| Formula | Symmetry | Theory | Volume [A^3/atom] |
|---|---|---|---|
| rhombohedral ordered Hg$_{0.4}$Zn$_{0.6}$S$_{0.6}$Te$_{0.4}$ | R3m | DFT-PBEsol | 25 |
| monoclinic ordered Ba$_{0.25}$Sr$_{0.25}$Ca$_{0.5}$S$_2$ | P2 | SOGGA | 24 |
| orthorhombic K$_2$TeS$_2$ | Cmc2$_1$ | DFT-PBEsol | 28 |
| PdB4 | R-3m | hybrid DFT (HSE06) | 8 |